Computed values

Formula	System	Method	Remark	Result
Si0.5Ge0.5(100) 2×1 with a single H bonded to each dimer atom	etch step (*Ge)2(*GeH)SiH + H2O(g) → (*Ge)2SiH(OH) + *GeH2 (H2O breaking the Si-Ge dimer bond), initial first coordination shell of one Si: H at 1.49 Å and Ge at 2.38, 2.39, 2.44 Å, in-plane cell area 1.22 nm²	rev-vdW-DF2//r²SCAN+rVV10	r2SCAN+rVV10 missed its lab check on barriers; one random arrangement of the alloy	barrier height measured from the adsorbed state 1.04 eV; transition-state energy relative to the separated reactants 0.90 eV; reverse barrier 1.49 eV; highest overall barrier between any state and a later state on the energy profile 1.04 eV
otherwise H-covered Si(001)-2×1 with rebonded SB steps	reaction SiHCl3(g) → SiCl3* + H* (dissociative adsorption) at two neighbouring rebonded atoms at a step's foot (bare Si and bare Si), 4.73 nm² cell	r²SCAN+rVV10	this method missed its lab check on barriers	ΔE‡ (from the adsorbed state) 0.07 eV; transition-state energy relative to the separated reactants -0.28 eV; reverse barrier 2.44 eV; energetic span δE, max(Ej − Ei) with state j after state i 0.07 eV
amorphous Si3N4 with 4.3 NH2 and 4.3 NH per 100 Å² of surface	reaction C2H5S2* → C2H4S + S* + H* at a full inhibitor layer of 1,2-ethanedithiol (bound by ethanedithiol + NH2* → C2H5S2* + NH3; 3.4 per nm²), surface cell area 1.16 nm²	rev-vdW-DF2//r²SCAN+rVV10	r2SCAN+rVV10 missed its lab check on layers' densities and losses; its edge-sharing tetrahedra may be unusually reactive; one patch of a glass that a learned potential made; other bonds change too; the reference surface relaxed to a lower form; the slab has a lower form	activation energy Ea 2.08 eV; heat of reaction at the DFT energy level (ΔE), to adsorbed products 0.89 eV; ΔE_rxn to the separated products 1.43 eV; product desorption energy 0.54 eV
otherwise hydrogen-covered germanium (001)-(2×1) surface	reaction GeH3* → GeH* + H2(g) (elimination from an adsorbed fragment; the group's H leaves with one of its own H atoms) at the two atoms of one dimer (Ge-GeH3 and Ge-H), 2.56 nm² supercell	rev-vdW-DF2//r²SCAN+rVV10	not checked against measurements; a higher saddle may lie on the way; the surface rearranged as it relaxed	barrier height 1.56 eV; Eb,rev referenced to the adsorbed products 0.45 eV